First-principles data

Compound  System  Theory  Remark  Result
gaseous MoO2Br2  name: dibromodioxomolybdenum  PBE0-D3(BJ)//ωB97X-D3(BJ)  not checked against measurements  IE_v 11.01 eV; adiabatic IP 10.89 eV; vertical electron affinity 2.11 eV; adiabatic electron affinity Eea 2.69 eV; vertical photodetachment energy of the anion 3.12 eV
gaseous [AlMe2(OiPr)]2  name: isopropoxodimethylaluminium dimer  ωB97M-V//ωB97X-D3(BJ)  not checked against measurements  IE_v 8.94 eV; adiabatic IP 8.13 eV
gaseous Si(CH2SiMe3)F3  name: trifluoro(trimethylsilylmethyl)silane  B2GP-PLYP-D3(BJ)//ωB97X-D3(BJ)  not checked against measurements  IE_v 10.78 eV; adiabatic IP 9.59 eV
gaseous AlCl2(NMe3)  name: dichloro(trimethylamine)aluminium  PBE0-D3(BJ)//ωB97X-D3(BJ)  not checked against measurements  IE_v 7.06 eV; adiabatic IP 5.87 eV; vertical electron affinity 0.43 eV; adiabatic electron affinity Eea 1.17 eV; vertical photodetachment energy of the anion 2.16 eV
gaseous Sn(iPr)(NMe2)2  name: bis(dimethylamido)(isopropyl)tin  B2GP-PLYP-D3(BJ)//ωB97X-D3(BJ)  not checked against measurements; spin-contaminated  IE_v 6.60 eV
gaseous WCp2H  name: bis(cyclopentadienyl)hydridotungsten  ωB97M-V//ωB97X-D3(BJ)  not checked against measurements  IE_v 5.99 eV; adiabatic IP 5.86 eV; vertical electron affinity 0.33 eV; adiabatic electron affinity Eea 0.50 eV; vertical photodetachment energy of the anion 0.56 eV
gaseous SnClI3  name: chlorotriiodotin  CCSD(T)//ωB97X-D3(BJ)  not checked against measurements  IE_v 9.75 eV; adiabatic IP 9.41 eV; adiabatic electron affinity Eea 2.69 eV
gaseous ZrCl3(NEtMe)  name: trichloro(ethylmethylamido)zirconium  ωB97M-V//ωB97X-D3(BJ)  not checked against measurements  IE_v 9.13 eV; adiabatic IP 8.45 eV; vertical electron affinity 0.45 eV; adiabatic electron affinity Eea 1.10 eV; vertical photodetachment energy of the anion 1.63 eV
gaseous RhF(NH2)  name: amidofluororhodium  ωB97M-V//ωB97X-D3(BJ)  not checked against measurements; a ground state's spin is unsure; spin-contaminated  IE_v 9.30 eV
gaseous RhF2Cl  name: chlorodifluororhodium  r2SCAN-D4//ωB97X-D3(BJ)  not checked against measurements  IE_v 10.50 eV; adiabatic IP 10.48 eV; vertical electron affinity 2.86 eV
gaseous Zr(OH)  name: hydroxozirconium  B2GP-PLYP-D3(BJ)//ωB97X-D3(BJ)  not checked against measurements; spin-contaminated  IE_v 6.14 eV; adiabatic IP 6.13 eV; vertical electron affinity 0.22 eV; adiabatic electron affinity Eea 0.37 eV; vertical photodetachment energy of the anion 0.55 eV
gaseous SiCpH2  name: (cyclopentadienyl)dihydridosilicon  PBE0-D3(BJ)//ωB97X-D3(BJ)  not checked against measurements  IE_v 7.59 eV; adiabatic IP 6.11 eV; vertical electron affinity 0.82 eV; AEA (anion rearranges) 1.50 eV; anion vertical detachment energy (after anion rearrangement) 2.21 eV